{"compound": "rhombohedral PtGe4S2Se3", "space_group": "R3m, rhombohedral", "method": "hybrid DFT (HSE06)", "near-Fermi-level density of states (DOS, window half-width ≈ 0.2 eV) [states/eV per atom]": 0.281}
{"compound": "orthorhombic NbTaCN", "space_group": "Pmm2, orthorhombic", "method": "DFT (r2SCAN)", "near-Fermi-level density of states (DOS, window half-width ≈ 0.2 eV) [states/eV per atom]": 0.521, "average electron speed at the Fermi level [10⁵ m/s]": 3.840, "polarization-averaged intraband plasma energy [eV]": 4.592, "bulk resistivity × MFP, directional mean [10⁻¹⁶ Ω m²]": 10.19}
{"compound": "body-centered cubic Nb", "system": "+1.5% axial strain in the [001] direction", "method": "hybrid DFT (HSE06)", "near-Fermi-level density of states (DOS, window half-width ≈ 0.2 eV) [states/eV per atom]": 1.253, "average electron speed at the Fermi level [10⁵ m/s]": 6.691}
{"compound": "HfTiNbN3", "space_group": "I4mm", "system": "at 1.5 GPa", "method": "OFR2", "near-Fermi-level density of states (DOS, window half-width ≈ 0.2 eV) [states/eV per atom]": 0.335}
{"compound": "B2 CoSi", "system": "+1% axial strain in the [001] direction", "method": "DFT (PBEsol)", "near-Fermi-level density of states (DOS, window half-width ≈ 0.2 eV) [states/eV per atom]": 0.877, "average electron speed at the Fermi level [10⁵ m/s]": 2.655, "spin polarization near the Fermi level [%]": -50.81, "largest atomic spin magnetic moment [Bohr magnetons]": 0.464, "strain energy E_s [meV per atom]": -0.711, "axial stress under uniaxial loading (tensile positive) [GPa]": -1.244}
{"compound": "tetragonal InRuSc2", "space_group": "P4/mmm, tetragonal", "system": "at a pressure of 6 GPa", "method": "LDA+SOC", "near-Fermi-level density of states (DOS, window half-width ≈ 0.2 eV) [states/eV per atom]": 0.374, "average electron speed at the Fermi level [10⁵ m/s]": 5.269}
{"compound": "cubic Co2Yb", "space_group": "Fd-3m, cubic", "system": "(001) plane strained biaxially by +2%", "method": "PBEsol+SOC", "remark": "4f moments left out", "near-Fermi-level density of states (DOS, window half-width ≈ 0.2 eV) [states/eV per atom]": 1.362, "largest atomic spin magnetic moment [Bohr magnetons]": 1.367, "largest magnitude of the atomic orbital moment μ_L [Bohr magnetons]": 0.107}
{"compound": "orthorhombic WTa3", "space_group": "Cmcm, orthorhombic", "method": "DFT (PBEsol)", "near-Fermi-level density of states (DOS, window half-width ≈ 0.2 eV) [states/eV per atom]": 0.999}
{"compound": "tetragonal Al2Ga2SrBa", "space_group": "P4mm, tetragonal", "method": "HISS", "remark": "doubtful", "near-Fermi-level density of states (DOS, window half-width ≈ 0.2 eV) [states/eV per atom]": 0.115}
{"compound": "SrRhNi", "space_group": "Imma", "method": "HISS", "near-Fermi-level density of states (DOS, window half-width ≈ 0.2 eV) [states/eV per atom]": 0.453}
{"compound": "Zr2AuP", "space_group": "Amm2", "method": "DFT (r2SCAN)", "near-Fermi-level density of states (DOS, window half-width ≈ 0.2 eV) [states/eV per atom]": 0.630, "average electron speed at the Fermi level [10⁵ m/s]": 3.742, "polarization-averaged intraband plasma energy [eV]": 3.926, "bulk resistivity × MFP, directional mean [10⁻¹⁶ Ω m²]": 14.68}
{"compound": "hexagonal IrRu", "space_group": "P-6m2, hexagonal", "method": "DFT (r2SCAN)", "near-Fermi-level density of states (DOS, window half-width ≈ 0.2 eV) [states/eV per atom]": 0.860, "average electron speed at the Fermi level [10⁵ m/s]": 5.694, "polarization-averaged intraband plasma energy [eV]": 8.243, "basal-plane Drude plasma energy ħω_p [eV]": 8.288, "c-axis Drude plasma frequency [eV]": 8.152, "bulk resistivity × MFP, directional mean [10⁻¹⁶ Ω m²]": 4.987}
{"compound": "cubic Cu3GeN", "space_group": "Pm-3m, cubic", "method": "AM05", "near-Fermi-level density of states (DOS, window half-width ≈ 0.2 eV) [states/eV per atom]": 0.458}
{"compound": "tetragonal AlFe3V2", "space_group": "P4/mmm, tetragonal", "method": "PBEsol+SOC", "near-Fermi-level density of states (DOS, window half-width ≈ 0.2 eV) [states/eV per atom]": 0.845, "largest atomic spin magnetic moment [Bohr magnetons]": 0.966, "largest magnitude of the atomic orbital moment μ_L [Bohr magnetons]": 0.013}
{"compound": "tetragonal ZnMnLa6N2", "space_group": "I4/mmm, tetragonal", "system": "(110) plane strained biaxially by -2.4%", "method": "hybrid DFT (HSE06)", "near-Fermi-level density of states (DOS, window half-width ≈ 0.2 eV) [states/eV per atom]": 0.562, "spin polarization near the Fermi level [%]": -30.53, "largest atomic spin magnetic moment [Bohr magnetons]": 4.772}
{"compound": "TiSi", "space_group": "Cmcm", "method": "hybrid DFT (HSE06)", "near-Fermi-level density of states (DOS, window half-width ≈ 0.2 eV) [states/eV per atom]": 0.261, "average electron speed at the Fermi level [10⁵ m/s]": 3.926}